Computed values

According to r2SCAN meta-GGA, ordered K0.75Na0.25C6 (Pmm2, No. 25) has a net magnetization of 0.00 μB/atom.
According to r2SCAN meta-GGA, NbIr (Pmma, No. 51) has a net magnetization of 0.00 μB/atom.
At the r2SCAN meta-GGA level, Sr4NiO6 (R-3c, No. 167) shows a net magnetization of 0.00 μB/atom.
At the r2SCAN+rVV10 level, Bi4As3Te (Pm, No. 6) shows a net magnetization of 0.00 μB/atom.
According to r2SCAN meta-GGA, Y3TaS7 (P63mc) has a net magnetization of 0.00 μB/atom.
According to r2SCANh, Y11AgGa20O48 (C2, No. 5) has a net magnetization of 0.00 μB/atom.
According to r2SCAN meta-GGA, Sc3Hf2N (P63/mmc, No. 194) (remark: the magnetic order is undecided) has a net magnetization of 0.30 μB/atom.
At the DFT (PBEsol) level, PdPt4Au (C2/m, No. 12) shows a net magnetization of 0.00 μB/atom.
At the r2SCAN meta-GGA level, Na7Bi2Nb5O21 (R-3, No. 148) shows a net magnetization of 0.00 μB/atom.
According to r2SCANh, PbCu16Zn7Ge7SiS32 (P1, No. 1) has a net magnetization of 0.00 μB/atom.
At the HSE06 hybrid DFT level, Zn2SeS (P-4m2) shows a net magnetization of 0.00 μB/atom.
According to r2SCAN meta-GGA, ScTi3N2 (P63/mmc, No. 194) has a net magnetization of 0.00 μB/atom.